Simulation summary

compound	symmetry	case	functional	result
Zn2Al2S5	C2	carriers: electrons	a thermal average over PBEsol's bands (fitted to HSE06's)	n-type conductivity effective mass from HSE06 bands 0.365 m_e
MgBeSe2	Pna21	carriers: electrons	a thermal average over PBEsol's bands (fitted to HSE06's)	n-type conductivity effective mass from HSE06 bands 0.231 m_e
1T-PtS2	-	-	a thermal average over PBEsol's bands (fitted to HSE06's, with spin-orbit coupling)	n-type conductivity effective mass from HSE06 bands 0.412 m_e
chalcopyrite CdSiAs2	-	-	a thermal average over PBEsol's bands (fitted to HSE06's)	n-type conductivity effective mass from HSE06 bands 0.092 m_e
CuZn2GaS4	I-42m	-	a thermal average over PBEsol's bands (fitted to HSE06's)	n-type conductivity effective mass from HSE06 bands 0.213 m_e
Ag2CdSiTeS3	Cm	-	a thermal average over PBEsol's bands (fitted to HSE06's, with spin-orbit coupling)	n-type conductivity effective mass from HSE06 bands 0.210 m_e; m*h,cond (HSE06 bands) 0.913 m_e
GaAlS3	Cc	-	a thermal average over PBEsol's bands (fitted to HSE06's)	n-type conductivity effective mass from HSE06 bands 0.380 m_e
perovskite DyGaO3	-	-	a thermal average over PBEsol's bands (fitted to HSE06's)	n-type conductivity effective mass from HSE06 bands 0.433 m_e
SrZn2O3	Pmn21	carriers: electrons	a thermal average over PBEsol's bands (fitted to HSE06's)	n-type conductivity effective mass from HSE06 bands 0.330 m_e
Li2WS4	P-42m	-	a thermal average over PBEsol's bands (fitted to HSE06's, with spin-orbit coupling)	n-type conductivity effective mass from HSE06 bands 1.306 m_e
rocksaline MgMoN2	-	-	a thermal average over PBEsol's bands (fitted to HSE06's, with spin-orbit coupling)	n-type conductivity effective mass from HSE06 bands 0.549 m_e
CdGaAsS	R3m	-	a thermal average over PBEsol's bands (fitted to HSE06's)	n-type conductivity effective mass from HSE06 bands 0.093 m_e